Task: estimate the PBEsol on HSE06 geometries result for a Sc substitutional on La in hexagonal La2O3 in P-3m1, no. 164 (charge +1, spin 1/2, about Cs symmetry, nucleus: O with 1 Sc at 2.01 Å and 3 La at 2.45 to 2.62 Å, 3.01 Å from the atom with the most spin, mean of 2 alike).
Answer: isotropic part of the ¹⁷O hyperfine tensor -3.72 MHz, anisotropic ¹⁷O hyperfine coupling constant b (A∥ = a + 2b) -10.9 MHz, nuclear quadrupole coupling constant of ¹⁷O -1.50 MHz and Voronoi spin population of the atom 0.071 electrons

Task: estimate the optB88-vdW on rev-vdW-DF2 geometries result for an ordered monolayer of the thiol C6H6S (R-SH → RS* + ½ H2, R = phenyl) on adsorbate-free RuAl(110) (3.99 molecules/nm², 2 per cell) (remark: not checked against measurements; r2SCAN+rVV10's magnetism here may be an artefact; noisy by about 0.05 eV).
Answer: bare-substrate work function 4.92 eV

Q: What does rev-vdW-DF2 give for the band of the O-H stretch of OH bonded to Si (mixed with the O-H stretch of weakly hydrogen-bonded OH bonded to Si; one mode per cell) at the reacting site after the step O-SiMe3* + AlMe3 → O-AlMe2* + SiMe4 (earlier: SiMe3(NMe2) binds at O-H and loses NMe2 as HNMe2) on α-cristobalite SiO2(101) with 4.9 single silanols per nm² (1.6 nm² cell) (remark: not checked against measurements; the product may have lower forms)?
A: The IR band intensity per simulation cell (electric field along the surface normal) is 70 km/mol.

Task: estimate the LAK on r2SCAN geometries result for an O atom (bonded to 1 Ga and 2 Zn; 2.87 Å from the defect) at an O vacancy holding one H (charge +1; as H on metal; the missing O was bonded to 1 Ga and 2 Zn; nearest metals Ga at 1.8 Å, Zn at 1.9 Å, Zn at 2.1 Å, Zn at 2.9 Å and Ga at 3.3 Å) in amorphous indium gallium zinc oxide with an atomic ratio of In:Ga:Zn = 2:1:3 (remark: such values missed their lab check; a learned potential made the glass).
Answer: oxygen-17 quadrupolar coupling C_Q 3.59 MHz

Q: What does harmonic transition-state theory on rev-vdW-DF2 give for the reaction RhCp(CO)2* → RhCp(CO)* + CO* on Rh(111) (remark: this method missed its lab check on barriers; an adsorbate's ring lies on the surface, and has nearly left its metal; it probably has a faster way to split)?
A: The log10 kb (s⁻¹ per site, unit coverages) at 300 °C is 7.1.

Q: What does HSE06 ΔSCF on r2SCAN+rVV10 geometries give for a C atom (in C6H14N; bonded to H, N and 2 C; one of 2 alike) of the adsorbed product of the step SiH3(NiPr2) → SiH3* + NiPr2* on bare InAs(110) (coverage 0.64 per nm²) (remark: not checked against measurements; the product may have lower forms)?
A: The core-level C 1s binding-energy shift (relative to C bonded to H, N and 2 C in gaseous SiH3(NiPr2)) is -1.72 eV.

Q: What does PBEsol ΔSCF on r2SCAN+rVV10 geometries give for an F atom (bonded to Cl) of intact adsorbed ClF3 on clean anatase-TiO2(101) slab (surface coverage 0.86 nm⁻²) (remark: not checked against measurements; at best metastable, as a reacted form is lower; less sure, as electrons probably drifted into a level that the hole pulls down)?
A: The F 1s core-level shift relative to F bonded to Cl in gas-phase ClF3 (heavy-atom neighbor at 1.61 Å) is -3.93 eV.

Q: What does r²SCAN give for Si on Zn's site next to a vacancy of O in wurtzite ZnO in P63mc (net spin 1 μB at charge +3 and 0 μB at charge +2) (remark: one charge is never the lowest (negative U); the pair isn't bound at some charges)?
A: The mass-weighted displacement ΔQ between charge states +3 and +2 is 4.64 amu^½ Å and the maximum displacement of any atom between the q = +3 and q = +2 geometries is 0.31 angstrom.

Task: estimate the r2SCAN on HSE06 geometries result for the complex formed by an Y substitutional on Al and a Zr substitutional on Al in corundum (Al2O3) (charge 0, spin 1/2, about C3 symmetry, nucleus: O with 3 Al at 1.81 to 1.96 Å and 1 Y at 2.08 Å, 4.07 Å from the atom with the most spin, mean of 3 alike) (remark: in a test radical the isotropic part was over 25% off the all-electron value).
Answer: isotropic part of the ¹⁷O hyperfine tensor -1.83 MHz and anisotropic ¹⁷O hyperfine coupling constant b (A∥ = a + 2b) -0.70 MHz

Q: What does PBEsol on HSE06 geometries give for the complex formed by a C substitutional on O and a Sn substitutional on Hf in m-HfO2 (charge -1, spin 1/2, on the O site with 4 Hf at a mean 2.20 Å, about C1 symmetry, nucleus: Sn with 5 O at 2.05 to 2.34 Å and 1 C at 2.06 Å, part of the defect, 2.06 Å from the atom with the most spin) (remark: this charge is never the stable one)?
A: The Voronoi spin population of the atom is -0.005 electrons.

Q: What does HISS give for a P substitutional on O in beta-Ga2O3 (O sublattice position coordinated by 4 Ga atoms, mean separation 2.01 Å, total spin magnetization 0 μB (charge state +5), 1 μB (charge state +4)) (remark: it has rearranged away from the named sites; the same atoms are lower as another defect; one charge is never the lowest (negative U); an unsure charge correction; from an extrapolated curve; such values missed their lab check)?
A: The lattice relaxation energy in charge state +4, starting from the relaxed structure of charge state +5 is 1.93 eV and the electron–phonon coupling strength (Huang–Rhys factor) in charge state +4, from the geometry of charge state +5 is 47.

Task: estimate the PBEsol result for strontium-doped HfO2 in the polar Pca2_1 phase, Sr on 6.25% of cation sites with compensating V_O on 3.12% of O sites (coherent with the (111) plane of the polar phase at -2% biaxial strain, in its own most stable orientation, one SQS supercell (Hf30Sr2O62)) (remark: not checked against measurements).
Answer: shortest cell edge in the pseudocubic setting 4.997 angstrom, length of the middle pseudocubic axis 5.073 angstrom and max(apc, bpc, cpc) 5.216 angstrom